First-principles data

crystal, symmetry, functional, total magnetic moment per atom [μB/atom]
orthorhombic Sc4Ni3Be3Si2, "Amm2, No. 38", PBE, 0.00
trigonal KNiIO6, "P312, No. 149", PBE, 0.00